As16 Cr1 Mg4 Sn6 Zn5 in No. 81 by r2SCAN+rVV10 => atomic volume 25.3 Å³ per atom
Ge5 Sn1 (1-11) in No. 2 by r2SCAN+rVV10 => surface formation energy 1.17 J m⁻²
Co3 Cu1 Ge4 in No. 146 by r²SCAN => atomic volume 12.5 Å³ per atom
Co7 Ga1 Lu4 in No. 166, H interstitial (H_i) by r²SCAN => single-atom hydrogen binding energy in the host 0.18 eV, partial atomic volume of a single added H atom -0.5 Å^3, change in total magnetic moment of the cell on adding one H atom -1.55 μ_B
B8 Hf2 Hg2 In1 Sc2 in No. 156 by r²SCAN => atomic volume 12.9 Å³ per atom
B4 C2 Ti3 (0001) in No. 166 by r²SCAN => E_vac − EF 6.31 eV
Al1 Be3 Cu1 O5 in No. 156 by r²SCAN => E_form -2.70 eV per atom
zeta-V2O5 by r²SCAN => modulus of rigidity (G) 37 GPa, Young's modulus 94 GPa
Al3 Cu2 Mg1 P1 S5 in No. 81 by HSE => theoretical energy gap 2.71 eV
Cu2Al2Te3Se in C2 by HSE => theoretical energy gap 2.06 eV
B2 C1 La1 (210) in No. 51 by r²SCAN => surface formation energy 0.73 J m⁻²
Cs1 In4 Ti4 W6 in No. 123 by GGA-PBEsol => crystal density 9.59 g cm⁻³, E_hull (compound itself excluded from the hull) 121 meV/atom, DOS(EF) 0.62 per eV per atom
K2Mg3Mo6O16 in P-3m1 by r²SCAN => E_form -2.31 eV per atom
Mg2Ni4Ir9Cu5 in R3m by r²SCAN => net magnetic moment μ 0.01 μB/atom
Mg1 Nd2 Ni2 in No. 127 by r²SCAN => atomic volume 21.7 Å³ per atom
N6 Ti5 (001) in No. 65 by r²SCAN => surface formation energy 0.49 J m⁻²
O12 Sc4 Sn3 in No. 2 by HSE => theoretical energy gap 4.86 eV
w-BN in P63mc by GW (G₀W₀@r2SCAN) => theoretical energy gap 7.37 eV [observed: BN (hexagonal, P63/mmc): band gap 6.4 eV (approximate)]
Cl1 K2 La1 O12 Sb4 in No. 148 by r2SCAN+rVV10 => K0 45 GPa
Ac4 Ba1 Ni1 S4 in No. 63 by r²SCAN => theoretical energy gap 0.00 eV
Cd3 F2 O4 Si1 in No. 11 by HSE => atomic volume 13.6 Å³ per atom
Au2 N2 Ta1 Ti2 in No. 166 by r²SCAN => E_form -1.03 eV per atom
Bi1 La1 O4 (12-1) in No. 15 by HSE06, as a correction to r2SCAN => ionization energy I from DFT-HSE06 7.25 eV, depth of the HSE06 conduction band minimum below the vacuum level 4.79 eV
layered perovskite Sr2Nb2O7 in No. 36 by r²SCAN => net magnetic moment μ 0.00 μB/atom
Ca1 Ge1 Lu2 Rh2 Si2 in No. 63 by r²SCAN => K0 104 GPa
Ag6 F2 O8 S1 Se1 in No. 216 by r2SCAN+rVV10 => K0 65 GPa
Hf4SbN4Te in P-3m1 by r²SCAN => atomic volume 16.4 Å³ per atom
As1 In1 O4 in No. 60 by r2SCAN+rVV10 => energy of the next band above the CBM at the same k-point, relative to the CBM 2.18 eV, minimum VB1–VB2 splitting over states near the VBM 0.00 eV, smallest principal effective mass of holes 3.36 m_0, highest hole effective mass in any crystal direction 8.23 m_0, depth of the highest opposite-spin valence state below the valence band maximum 0.00 eV, splitting between the top two valence bands at the VBM 0.22 eV
Hf4Te3 in I4/mmm by r2SCAN+rVV10 => E_form -0.60 eV per atom
As1 Co3 Ga2 Ta2 W1 in No. 21 by r²SCAN => E_form -0.29 eV per atom
Ca3CdSe4 in I4/mmm by r2SCAN+rVV10 => E_form -1.90 eV per atom
Ge2 Hf1 O8 Zr1 in No. 82 by GGA-PBEsol => atomic volume 10.3 Å³ per atom